oxygen vacancy near the a-SiO<sub>2</sub>/a-InGaZnO<sub>4</sub> interface (model 2), at a depth of 5.7 Å in amorphous SiO<sub>2</sub> from interface 2 by HISS (remark: one site in one model; the same calculation in HSE06 missed its lab check) → (+2/0) charge transition level above the VBM of amorphous InGaZnO<sub>4</sub> 3.07 eV
interstitial oxygen near the interface between amorphous Al<sub>2</sub>O<sub>3</sub> and the underlying amorphous InGaZnO<sub>4</sub>, 2.3 Å from interface 1 in a-InGaZnO<sub>4</sub>, bonded to 2 O for q = +2 and to 2 Ga + 1 Zn for q = -2 by hybrid DFT (HSE06) (remark: one site in one model; a metastable level; includes a wider rearrangement of the stack; the defect moves or rebonds away from this site; not converged with the cell's size; this method missed its lab check) → (-1/-2) charge transition level above the VBM of amorphous InGaZnO<sub>4</sub> 1.52 eV, thermodynamic transition level (-1/-2), energy below the conduction band minimum of amorphous InGaZnO<sub>4</sub> 1.11 eV, (-1/-2) charge transition level above the VBM of amorphous Al<sub>2</sub>O<sub>3</sub> 1.10 eV, thermodynamic transition level (-1/-2), energy below the conduction band minimum of amorphous Al<sub>2</sub>O<sub>3</sub> 4.33 eV